DFT (PBEsol) predicts that Tl2K3RbI6 [C2] has a hole effective mass m_h* harmonically averaged over directions of 0.851 m₀, a Voigt–Reuss–Hill shear modulus of 6.08 GPa, an isotropic Young's modulus in the Voigt–Reuss–Hill (VRH) scheme of 15.88 GPa, a maximum zone-centre vibrational frequency of the computational cell of 118.6 1/cm, an energy of mixing ΔE_mix (reference states: K2TlI3 and Rb2TlI3, both in space group Immm) of 0.683 meV/atom and a Poisson's ratio (Voigt–Reuss–Hill average) of 0.307.
DFT (PBEsol) gives HfHgSe2 [P3m1] (remark: doubtful: the gap is so narrow that the bands may be inverted) a hole effective mass m_h* harmonically averaged over directions of 0.246 m₀.